First-principles data

- ordered In0.5Ga0.5Se0.5Te0.5, neutral Se-on-Te antisite defect (SeTe) in a sheet, 36 atoms per supercell, pure elements as reference: SevenNet-l3i5 (machine-learned potential) defect formation enthalpy ΔHf -0.4 eV
- Ti6Ni16Ge7 (space group Fm-3m), neutral Ge vacancy (site 2 of 2), 29-atom cell, from the pure elements: DFT (PBE) (remark: doubtful: it includes the strain energy of another functional's geometry) defect formation enthalpy ΔHf 1.7 eV
- ordered Mg0.75Cd0.125Zn0.125O (space group P4/mmm, No. 123), neutral Cd-on-Mg antisite defect (CdMg) (site 2 of 3), 32 atoms per supercell, pure elements as reference: DFT (LDA) (remark: doubtful: it includes the strain energy of another functional's geometry) defect formation enthalpy ΔHf 3.8 eV
- Hf2Pd (space group I4/mmm, No. 139), neutral Pd-on-Hf antisite defect (PdHf), supercell size: 27 atoms, chemical potential limit: Hf-rich: SevenNet-0 (machine-learned potential) defect formation enthalpy ΔHf 1.5 eV